DFT results

When WGeSi [Cmcm] (+2% biaxial strain in the (010) plane) is calculated with PBEsol, the strain energy E_s is 16.32 meV atom⁻¹ and the direction-averaged in-plane stress σ_ip (positive for tension) is 8.967 GPa. We ran SevenNet-0 (machine-learned potential) on KBe₂BO₃F₂ [R32, No. 155] (R32 phase prior to relaxation) and found that its total energy with respect to the R3̄c structure is -0.02 meV atom⁻¹. We ran PBEsol on YSc₂InN₄ [P4mm, No. 99] and found that its average volume per atom is 12.4 Å3/atom. We ran revPBE on PdPtTe2 [P-3m1] (-1.2% uniaxial strain along [1-100]) and found that its calculated electronic band gap is 0.00 eV. When a 2D sheet of PtS₂ is calculated with PBE, the valence band maximum below the vacuum level is 6.36 eV. When Hf3N2O3 [Cmcm] (+0.75% uniaxial strain along [001]) is calculated with PBE, the average volume per atom is 14.1 Å3/atom. We ran MACE-MPA-0 (machine-learned potential) on BaSrZrSnO₆ [P4₂/m, No. 84] and found that its average volume per atom is 14.6 Å3/atom. When YTaO4 [P-4m2] is calculated with PBEsol, the min. optical phonon freq. at Γ (imag. as negative) is -157.4 cm⁻¹, the average high-frequency dielectric constant is 5.922, the isotropically averaged refractive index n(λ → ∞) is 2.433 and the linear birefringence (e-ray index minus o-ray index) is -0.262. When ordered NaCl₀.₈Br₀.₂ [R3̄m, No. 166] is calculated with PET-OMat-S (machine-learned potential), the average volume per atom is 24.0 Å3/atom. When Ge₂BiSb₃Te₈ [Pm, No. 6] ([100]–[010] shear strain: +4.5%) is calculated with r2SCAN, the strain energy E_s is 3.040 meV atom⁻¹ and the σ_shear is 0.729 GPa. When IrRu7Ge2Si6 [Pm] is calculated with PET-OMat-S (machine-learned potential) (remark: without LO-TO splitting), the highest Γ-point phonon frequency is 406 cm⁻¹. When MnF₂ [P4₂/mnm, No. 136] (lattice fixed to that of NiF₂) is calculated with HSE06, the calculated electronic band gap is 4.75 eV. Measurements on unstrained MnF2 (rutile, P42/mnm) find a band gap of 9.0 eV.